With r2SCAN+rVV10, we obtain for the etch step *GeBr2 + HBr(g) → *GeBr2-Br + H (on 1 O) (HBr splitting its H-Br bond; once the site has reacted with 2 HBr) on bare rutile GeO2(110) (1.07 nm² cell) (remark: sensitive to the slab's thickness) a Ge-Br distance at the transition state (a bond that the reaction forms) of 2.97 Å, a bromine–hydrogen separation in the transition state for the bond that breaks of 1.74 Å and a TS imaginary frequency (lower bound) of 275 1/cm.